O3 on an otherwise clean Cu(110) surface, adsorbed without dissociation, 0.93/nm² / r2SCAN+rVV10 (remark: at best metastable, as a reacted form is lower in r2SCAN+rVV10) / shortest bond from adsorbate O to surface Cu: 1.93 Å / largest change in d(O–O) from the free to the adsorbed molecule: 0.179 Å